First-principles data

Task: estimate the rev-vdW-DF2 result for C1 F4 (space group Cmc2$_{1}$, No. 36).
Answer: effective mass of electrons 0.68 m0

Task: estimate the LDA result for Al1 H6 K1 Os1 (space group P312, No. 149).
Answer: effective mass of electrons 0.88 m0

Task: estimate the rev-vdW-DF2 result for Br1 O1 Y1 (space group P4/nmm, No. 129) (fixed SbOBr cell).
Answer: effective mass of electrons 0.68 m0

Q: What does r2SCAN give for In1 La1 S2 (space group R$\bar{3}$m, No. 166) (ε$_{biax}$ = +3% in the (0001) plane, all other strains zero) (remark: doubtful)?
A: The effective mass of electrons is 0.92 m0.

Q: What does PBEsol give for Au3 Hf1 Na1 Te4 (space group P$\bar{4}$3m, No. 215) (under biaxial strain of +2.4% in the (001) plane)?
A: The effective mass of electrons is 0.11 m0.

Task: estimate the PBEsol result for Al3 B1 N6 Sc2 (space group R3, No. 146) (ε$_{biax}$ = +3% in the (0001) plane, all other strains zero).
Answer: effective mass of electrons 1.52 m0

Q: What does EV93 give for O8 P2 Rb1 Ta1 (space group C2/m, No. 12) (+1.5% axial strain in the [001] direction) (remark: doubtful)?
A: The effective mass of electrons is 1.16 m0.

Task: estimate the PBEsol result for I1 Li1 O2 (space group C2/c, No. 15) (remark: doubtful: the gap is so narrow that the bands may be inverted).
Answer: effective mass of electrons 0.34 m0

Task: estimate the WC result for Ca3SeO6 (space group R-3).
Answer: effective mass of electrons 0.67 m0

Task: estimate the PBEsol result for Zn3InAlS6 (space group R3).
Answer: effective mass of electrons 0.22 m0

Task: estimate the PBEsol result for Cl6 Cs1 I1 (space group R$\bar{3}$, No. 148) (under biaxial strain of -4.5% in the (0001) plane).
Answer: effective mass of electrons 1.15 m0

Task: estimate the rVV10 result for C$_{18}$H$_{4}$F$_{4}$N$_{4}$Te$_{4}$ (space group P$\bar{1}$, No. 2) (remark: doubtful).
Answer: effective mass of electrons 1.72 m0

Task: estimate the LDA result for Ga2SeS (space group R3m) (+2% biaxial strain in the (0001) plane).
Answer: effective mass of electrons 0.12 m0

Q: What does r2SCAN+rVV10 give for Al3 In4 N7 (space group R3m, No. 160) (fixed Sc$_{4}$Al$_{3}$N$_{7}$ cell)?
A: The effective mass of electrons is 0.24 m0.

Q: What does HSE06+D3 give for C$_{3}$H$_{9}$ClSi (space group P2$_{1}$/m, No. 11) ([001]–[010] shear strain: +5.4%)?
A: The effective mass of electrons is 0.55 m0.

Task: estimate the r2SCAN result for Mg2 Pb1 Se1 Te2 (space group Cm, No. 8) (fixed PbCd$_{2}$SeTe$_{2}$ cell).
Answer: effective mass of electrons 0.67 m0